Simulation summary

Crystal	Space group	Case	Theory	Result
cubic Mo<sub>3</sub>Al	No. 223	V_Al–He complex, He coordinated by 12 Mo	r²SCAN	He vibrational energy ħω (lowest of three modes, frozen host lattice) 42 meV; energy quantum of the second-highest of the three localised helium vibrations with the host held fixed 42 meV; highest He vibrational frequency ħω in the rigid-lattice approximation 42 meV
Al	Fm-3m	He migration by the interstitial mechanism, at the highest saddle for diffusion in three dimensions, He next to 4 Al	r²SCAN	vibrational quantum of He for the lower of two modes orthogonal to the reaction coordinate (rigid host) 47 meV; higher He vibrational frequency ħω normal to the jump path in a rigid host lattice 47 meV